Calculated properties

Formula  Theory  d(Cu-I) for the reacting bond of reactant 1 [angstrom]  Cu-I Mayer BO (reacting bond, reactant 1)  q(Cu) (Hirshfeld, reactant 1) [e]  Reacting Si-Cl bond distance in reactant 2 [angstrom]  MBO of the reacting Si–Cl bond in reactant 2  Silicon partial charge in reactant 2 (Hirshfeld scheme) [e]
ligand-exchange pathway from CuI + SiCl4 to CuCl + SiCl3I in the gas phase  ωB97X-D3(BJ)  2.37  1.04  0.36  2.02  1.25  0.34